First-principles data

Crystal; Symmetry; System; Functional; Remark; Result
Ni4Au; R-3m; under 6 GPa pressure; hybrid DFT (HSE06); doubtful: the cell isn't fully relaxed; magnetic moment per atom 0.7 μB per atom
Pd4Mo; R-3m; cell parameters taken from Ta4Mo; DFT (r2SCAN); -; "average nearest-neighbor distance 2.768 Å; average first-shell bond length around the Pd site 2.948 Å"
CuGaSTe; I212121; -; PET-OMAD-S (machine-learned potential); -; formation energy -0.4 eV/atom
ScCoC2; Amm2; -; PET-OMAD-S (machine-learned potential); without LO-TO splitting; ω_max(Γ) 1346 cm^-1
Rb4HClBr2; P2/m; -; DFT-PBEsol; -; minimum optical phonon frequency ω_min at the Γ point (imaginary modes negative) 34.87 cm^-1
AuF3; P6322; -; r2SCAN+D3(BJ)+SOC; -; volume 14 Å3/atom
LaZrCo2Ge2; P-3m1; -; DFT (r2SCAN); -; volume 18 Å3/atom
ordered Ba1.5Sr0.5N2Br; P1; -; DFT-PBEsol; -; formation energy -1.3 eV/atom